DFT results

δ-Sb2Te, uniaxial strain ε = -0.8% along [1-100] | HSE06+D3(BJ) | cell volume per atom: 29.5 Å^3/atom
NaBrF2 (P63/mmc), at 12 GPa | r2SCAN | frequency of the lowest Γ-point optical mode (negative values denote imaginary frequencies): -92.36 cm⁻¹
α-calcium fluoride, uniaxially strained by +1.5% along [110], zero transverse strain | r2SCAN | E(ε) − E(0): 1.331 meV/atom | uniaxial stress σ (positive in tension): 2.087 GPa
Al3 Pt1 (P-3m1) | SG4 | cell volume per atom: 15.5 Å^3/atom
CaO4Br2 (Ccce), on the lattice of SrO4Br2 | HSE06+D3 | calculated direct gap Eg,dir: 3.666 eV
ordered In0.75Al0.25Sb (R3m) | PBEsol (remark: without LO-TO splitting) | top zone-centre optical mode: 305 cm⁻¹
ordered Cs0.25Li0.75Br (Pm-3m) | PBEsol | electron band mass: 0.39 m_0
ordered CdS0.2Te0.8 (R3m), uniaxial strain ε = +1.6% along [1-100] | PBEsol (remark: without LO-TO splitting) | top zone-centre optical mode: 265 cm⁻¹
Ir1 Rh3 (Pm-3m) | r2SCAN | frequency of the lowest Γ-point optical mode (negative values denote imaginary frequencies): 157.2 cm⁻¹
Ag5 In1 (C2/m) | PBEsol | frequency of the lowest Γ-point optical mode (negative values denote imaginary frequencies): 62.74 cm⁻¹
Au2 In1 Sb2 Sn1 (P-4m2) | PBEsol | polarization-averaged intraband plasma energy: 5.462 eV | intraband plasma energy for polarisation parallel to the basal plane: 5.418 eV | ħω_p,c: 5.548 eV | direction-averaged ρλ: 13.26 10⁻¹⁶ Ω m² | bulk resistivity × MFP, basal plane: 13.05 10⁻¹⁶ Ω m² | ρλ figure of merit for c-axis transport: 13.71 10⁻¹⁶ Ω m²
thallium aluminum molybdate (P-3m1) | mBEEF | calculated direct gap Eg,dir: 4.356 eV